[scalar-relativistic r2SCAN] pair of neutral Ne and Pt atoms in vacuum, lowest electronic state found, spin-unrestricted: ⟨S²⟩ value at R = 2 Å = 2.00, ⟨S²⟩ value at R = 2.2 Å = 2.00, ⟨S²⟩ value at R = 2.4 Å = 2.00, ⟨S²⟩ value at R = 2.6 Å = 2.00, ⟨S²⟩ value at R = 2.8 Å = 2.00